First-principles data

r2SCAN+U run on cubic PbMg24Ni7O32 in Pm-3m, #221 finished: formation energy = -2.5 eV/atom
r2SCAN0 run on tetragonal Ba16Zr7WO32 in P4/mmm, #123 (remark: the magnetic order is undecided) finished: net magnetic moment = 0.0 μB/atom
r2SCAN+rVV10 run on monoclinic Ag2In2Se3S in C2, #5 finished: shear modulus = 13 GPa, Young's modulus = 35 GPa
r2SCAN+rVV10 run on Mg7Cd16Zn8WSe32 in P1 finished: largest atomic moment = 2.00 μB, magnetisation = 0.00 T, lead of parallel spins over the best other order = -4 meV per magnetic atom
HSE06 hybrid DFT run on tetragonal NaAgO in I4/mmm, #139 finished: calculated least direct gap = 2.63 eV
r2SCAN meta-GGA run on orthorhombic Y3CdN in Imma, #74 finished: net magnetic moment = 0.0 μB/atom
r2SCAN meta-GGA run on tetragonal Cu4Au3Al in P4/mmm, #123, (110) surface plane finished: surface energy = 1.3 J/m2
r2SCAN meta-GGA run on orthorhombic Sc5Rh2Ga5 in Immm, #71 finished: density = 6.00 g/cm³, energy above competing phases = 35 meV/atom, cohesive energy = 4.57 eV/atom, states at Fermi level = 0.72 per eV per atom
r2SCAN meta-GGA run on trigonal Y3Zr2N4 in P-3m1, #164, (0001) surface plane finished: surface energy = 1.1 J/m2
r2SCAN+rVV10 run on rhombohedral Te4O9 in R-3, #148 finished: net magnetic moment = 0.0 μB/atom
r2SCAN+rVV10 run on tetragonal Ba7SrTi8O24 in I4mm, #107 finished: formation energy = -3.5 eV/atom
derived from HSE06, and from the study of doping limits (r2SCAN, against HSE06's band edges) run on orthorhombic CuMg2AlSe4 in Pmn21, #31 finished: span between the two doping limits = 0.98 eV
the study of a defect (r2SCAN, along one configuration coordinate) run on alpha-Zn2SiO4, Cu at the Zn position (Cu_Zn) finished: width of the defect's emission band at half its height, at 300 K = 0.66 eV, defect's Huang-Rhys factor = 17.3
r2SCAN+rVV10 run on rhombohedral La2MgAl3 in R-3m, #166, (10-17) surface plane finished: work function = 3.3 eV
r2SCANh run on triclinic Zn16Ge8Si7CN32 in P1, #1 finished: volume = 11 Å³/atom
an estimate of Ce³⁺'s light (r2SCAN+U ΔSCF and a learned potential's force constants) run on orthorhombic LaSi3N5 in P212121, #19 finished: estimated Stokes shift of Ce³⁺ = 0.43 eV, estimated width of each of Ce³⁺'s two emission bands at 300 K = 270 meV
r2SCAN meta-GGA run on hexagonal LaMgGa in P-62m, #189, (0001) surface plane finished: surface energy = 1.2 J/m2
r2SCAN+rVV10 run on orthorhombic Y7In3N2 in Cmmm, #65 finished: density = 6.00 g/cm³, energy above competing phases = 39 meV/atom, cohesive energy = 5.07 eV/atom, states at Fermi level = 0.39 per eV per atom
G₀W₀@r2SCAN, with the vacuum from r2SCAN run on orthorhombic Al8GeO14 in Pmc21, #26, (100) surface plane (remark: a learned potential puts a cut that couldn't be used 0.81 J/m² lower) finished: electron affinity by G0W0 at the most stable face = 2.85 eV, ionisation energy by G0W0 at the most stable face = 8.36 eV
r2SCAN meta-GGA run on Hf4CuSi4 in C2/m, (112) surface finished: surface energy = 1.9 J/m2
r2SCAN+rVV10 run on rhombohedral MgMnN2 in R-3m, #166, neutral N vacancy defect (Vac_N) finished: change of the net moment by a vacancy = 1 μB
r2SCAN meta-GGA run on orthorhombic KAgCO3 in Ibca, #73 finished: net magnetic moment = 0.0 μB/atom
HSE06 hybrid DFT run on monoclinic Zn2Ta2O7 in C2/m, #12 finished: volume = 14 Å³/atom
r2SCAN+rVV10 run on BaCa2Pt in Cmcm finished: bulk modulus = 23 GPa
r2SCANh run on cubic Sc2GeSe4 in Fd-3m, #227 finished: net magnetic moment = 0.0 μB/atom
r2SCAN+rVV10 run on cubic MgPo in F-43m, #216, (110) surface plane, atoms: as cut finished: semilocal ionisation energy = 5.00 eV, semilocal electron affinity = 3.25 eV
HSE06 hybrid DFT run on monoclinic BaSr5O6 in C2/m, #12 finished: calculated least direct gap = 4.44 eV
r2SCAN meta-GGA run on tetragonal CaZrV2O8 in I-4, #82 finished: bulk modulus = 158 GPa
r2SCAN meta-GGA run on monoclinic Ba2Cu2HfS5 in C2/m, #12 finished: bulk modulus = 60 GPa
r2SCAN meta-GGA run on rhombohedral NaBiTe2 in R-3m, #166, neutral Te vacancy defect (Vac_Te) finished: change of the net moment by a vacancy = 0.00 μB
HSE06+D3 run on stannite Cu2CdSiTe4 finished: net magnetic moment = 0.0 μB/atom
r2SCAN meta-GGA run on CuAl2-type AgIn2 finished: formation energy = 0.0 eV/atom